CoFe<sub>3</sub>Mn, (010) film, thickness ≈ 8 Å, indices referred to the ordered cell, Pt substituted for the outermost Mn by DFT (PBEsol) -> net spin moment 2.0 μ_B/atom
Cu<sub>3</sub>Mo<sub>2</sub>Pt<sub>6</sub>W (Cmmm) by OFR2 (remark: doubtful: it includes the strain energy of another functional's geometry) -> E<sub>f</sub> -0.3 eV per atom